Simulation summary

the learned potential PET-MAD, at its own relaxed structure and not DFT's gives Li<sub>2</sub>As<sub>7</sub>Te<sub>12</sub> [C2/m] a volume in a learned potential, at its own relaxed structure of 28.07 Å³ per atom, a formation energy in a learned potential, at its own relaxed structures of -0.146 eV per atom and an energy above rivals in a learned potential, at its own relaxed structures of 33 meV per atom.
the learned potential PET-MAD, at its own relaxed structure and not DFT's gives ZrPa<sub>2</sub>KP<sub>4</sub> [R-3m] a volume in a learned potential, at its own relaxed structure of 23.33 Å³ per atom, a formation energy in a learned potential, at its own relaxed structures of -1.404 eV per atom and an energy above rivals in a learned potential, at its own relaxed structures of 29 meV per atom.
the learned potential PET-OMATPES, at its own relaxed structure and not DFT's predicts that Zn<sub>2</sub>Be<sub>3</sub>Co [R-3m] has a volume in a learned potential, at its own relaxed structure of 10.12 Å³ per atom, a formation energy in a learned potential, at its own relaxed structures of -0.108 eV per atom and an energy above rivals in a learned potential, at its own relaxed structures of 50 meV per atom.
the learned potential PET-MAD, at its own relaxed structure and not DFT's predicts that Ac5Th3Ge6 [R3] has a volume in a learned potential, at its own relaxed structure of 29.57 Å³ per atom, a formation energy in a learned potential, at its own relaxed structures of -0.829 eV per atom and an energy above rivals in a learned potential, at its own relaxed structures of 4 meV per atom.